ωB97M-V/SMD//B3LYP-D4 run on silicon nitride wet-etch step in which H2O cleaves the Si-N bond of the model cluster Si(NH₂)₃-NH₂ in aqueous solution, cluster-continuum, 1 added explicit waters, pure H2O, addition–elimination via an adduct (remark: this method missed its lab check; in ωB97M-V/SMD it lies below a neighboring minimum, so is no barrier from that side) finished: ΔG‡(TS2) with respect to the separated reactants for Si–N bond scission at 25 °C = -0.2 kJ/mol